First-principles data

compound & space group & method & result \\
\hline
Ti2Zn2In & Cmmm & r2SCAN & In 5p PDOS per atom integrated over occupied states 2.8; occupied In 5p band center relative to the Fermi level -3.06 eV \\
La$_2$CuAu$_3$Ge$_4$ & P$\bar{4}$m2, No. 115 & r2SCAN & size of the Cu NMR quadrupolar coupling C$_Q$ 9.04 MHz; highest zero-field quadrupole resonance frequency of the Cu nuclei 4.52 MHz \\
Ba$_2$HfNbN$_4$ & P4mm, No. 99 & r2SCAN & Nb–N nearest-neighbor distance 1.85 Å; Hf–N nearest-neighbor distance 1.98 Å; Ba–N nearest-neighbor distance 2.78 Å \\
ordered Cs$_{1.5}$Rb$_{0.5}$TlI$_3$ & C2/m, No. 12 & r2SCAN+rVV10 & enthalpy of formation -1.39 eV atom⁻¹ \\
Cs2Na12S7 & P-3 & r2SCAN & mean atoms-in-molecules (AIM) charge on Cs 0.73 e; mean atoms-in-molecules (AIM) charge on Na 0.83 e; mean atoms-in-molecules (AIM) charge on S -1.63 e \\
SrAu$_8$Bi$_3$ & R3m, No. 160 & r2SCAN & ħω_p 2.43 eV; Fermi velocity v$_F$ (rms) 4.28 ×10⁵ m/s; interconnect figure of merit ρλ 38.6 ×10⁻¹⁶ Ω m²; lowest Drude plasma frequency 2.34 eV; maximum plasma frequency 2.59 eV; ρλ product along the best axis 38.2 ×10⁻¹⁶ Ω m² \\
Nb$_{12}$In$_3$Si & Pmmm, No. 47 & r2SCAN & Nb 4d PDOS per atom integrated over occupied states 4.3; occupied Nb 4d band center relative to the Fermi level -1.81 eV; In 5s PDOS per atom integrated over occupied states 1.0; occupied In 5s band center relative to the Fermi level -6.52 eV; In 5p PDOS per atom integrated over occupied states 2.3; occupied In 5p band center relative to the Fermi level -2.57 eV \\
La$_3$Zn$_4$Ga$_4$ & Immm, No. 71 & r2SCAN & ε$_1$ at 633 nm 3.0; imaginary relative permittivity (2nk) at 633 nm 18 \\
CaMg(HAsO$_4$)$_2$·2H$_2$O & P$\bar{1}$, No. 2 & r2SCAN+rVV10 & hole effective mass at 6° from [110] 8.3 m_0; hole effective mass at 4° from [1$\bar{1}$0] 13 m_0 \\
BaCdOS & P6$_3$mc, No. 186 & r2SCAN shifted to the HSE06 gap & photon energy at which the direct absorption coefficient reaches 1 μm⁻¹ 3.07 eV; theoretical onset–gap separation (E$_{onset}$ − E$_{gap}$) 0.04 eV; photon energy at which the direct absorption coefficient reaches 10 μm⁻¹ 3.74 eV; α$_{dir}$(589 nm) 0.00 per μm; limiting efficiency of a 0.5-micrometre-thick solar cell based on the direct absorption spectrum 3.8 % \\
MgNiCu$_2$ & I4/mmm, No. 139 & r2SCAN & enthalpy of formation -0.01 eV atom⁻¹ \\
CaGaAl & P4/nmm, No. 129 & r2SCAN & ε″ (interband, 0.5 eV) 15; ε″ (interband, 0.75 eV) 12; ε″ (interband, 1 eV) 9.0; ε″ (interband, 1.25 eV) 14; ε″ (interband, 1.5 eV) 19; ε″ (interband, 2 eV) 31 \\
NaNiPaSe$_3$ & Cmcm, No. 63 & HSE06 & theoretical band-gap energy 1.33 eV \\
Sc2Mo3Ge4 & Pnma & r2SCAN & mean atoms-in-molecules (AIM) charge on Sc 1.52 e; mean atoms-in-molecules (AIM) charge on Mo 0.25 e; mean atoms-in-molecules (AIM) charge on Ge -0.95 e \\
Hf$_5$PdSn$_3$ & P6$_3$/mcm, No. 193 & r2SCAN & ε″ (interband, 0.5 eV) 68; ε″ (interband, 0.75 eV) 34; ε″ (interband, 1 eV) 26; ε″ (interband, 1.25 eV) 28; ε″ (interband, 1.5 eV) 21; ε″ (interband, 2 eV) 19 \\
LaZr2Ag & P4mm & r2SCAN & density of states at the Fermi energy 0.83 per eV per atom \\